compound  symmetry  method  calculated energy gap [eV]
Ni2PdAu3Zn6  I4mm  r2SCAN  0.0